## MnFeCoSn in Pmmm, #47
optB88-vdW results
density of states N(E) averaged over approximately E$_F$ ± 0.2 eV: 1.025 states/eV per atom
Fermi velocity averaged over the Fermi surface: 1.785 10⁵ m/s
spin polarisation near the Fermi level: -45.99 %
largest local magnetic moment (spin contribution): 2.838 μ_B

## HfTiSe2Te2 in Pm, on the lattice of HfZrSe2Te2
optB88-vdW results
density of states N(E) averaged over approximately E$_F$ ± 0.2 eV: 0.341 states/eV per atom

## ZnBiTe in Pmn2$_1$, #31, at the lattice parameters of NiBiTe
DFT-LDA results
remark: doubtful
density of states N(E) averaged over approximately E$_F$ ± 0.2 eV: 0.381 states/eV per atom

## ordered K$_{1.5}$Na$_{0.5}$N$_2$Br in Cm, #8
HSE06 hybrid DFT results
density of states N(E) averaged over approximately E$_F$ ± 0.2 eV: 0.326 states/eV per atom

## MgRhZn in Amm2, #38, +2% equibiaxial strain in (100)
HSE06 hybrid DFT results
density of states N(E) averaged over approximately E$_F$ ± 0.2 eV: 0.213 states/eV per atom
strain energy E$_s$: 8.235 meV per atom
average in-plane stress (tensile positive): 4.130 GPa

## Zr$_2$Ni$_4$ZnAl in P$\bar{3}$m1, #164
AM05 results
density of states N(E) averaged over approximately E$_F$ ± 0.2 eV: 0.704 states/eV per atom

## AgY$_2$ in P4/mmm, #123
r2SCAN meta-GGA results
density of states N(E) averaged over approximately E$_F$ ± 0.2 eV: 1.034 states/eV per atom
orientationally averaged unscreened plasma frequency: 3.559 eV
ab-plane unscreened plasma frequency: 4.097 eV
c-axis Drude plasma frequency: 2.105 eV
mean ρ$_0$ × λ over crystal directions: 14.69 10⁻¹⁶ Ω m²
basal-plane ρλ: 11.23 10⁻¹⁶ Ω m²

## L12 ZrPt3 in Pm-3m, -0.75% biaxial strain in the (001) plane
DFT-LDA results
density of states N(E) averaged over approximately E$_F$ ± 0.2 eV: 0.145 states/eV per atom
strain energy E$_s$: 2.336 meV per atom
average in-plane stress (tensile positive): -3.084 GPa